First-principles data

According to r2SCAN+D3(BJ), a sheet of ZnSnO3 (two layers, parallel, O over O) has a lattice constant a of 3.243 Å, a mean distance to the nearest neighbour of 2.013 Å, a height between the outermost atoms of 11.99 Å and a spacing of the two layers' centres of 7.628 Å.
According to DFT (r2SCAN), HgGeBiSb in I212121 (1 + 1 superlattice) has a density of 7.547 g/cm³, a mean distance to the nearest neighbour of 2.735 Å, a lattice constant a of 6.412 Å, a lattice constant b of 6.556 Å, a lattice constant c of 12.64 Å and a mean distance from Sb to its 4 nearest neighbours of 2.745 Å.
At the PBEsol+D3(BJ) level, BaCdSb$_{2}$ in P4/nmm shows an energy of formation of -0.66 eV/atom.
At the hybrid DFT (HSE06) level, MgZnSbN$_{3}$ in Cm (1 + 1 superlattice) shows a mean electron mass of 0.18 m_e.